DFT results

amorphous InGaZnO<sub>4</sub> cooled from the melt at 270 K/ps, O atom (neighbours Ga at 1.87 Å (which has 4 O), In at 2.15 Å (4 O), In at 2.15 Å (5 O); 2.56 Å from the defect) at an O vacancy holding two H (charge 0; as two H on metals; the missing O was bonded to 2 In, 1 Ga and 1 Zn; nearest metals Ga at 1.8 Å, In at 2.2 Å, In at 2.3 Å, Zn at 2.3 Å and In at 3.6 Å) by r2SCAN (remark: not checked against measurements; a learned potential made the glass; with the core hole its sign may differ) → O 1s binding energy shift in the initial-state approximation, relative to the O mean in the pristine film 0.61 eV, initial-state O 1s core-level shift (CLS) from the same atom's binding energy in the pristine structure 0.57 eV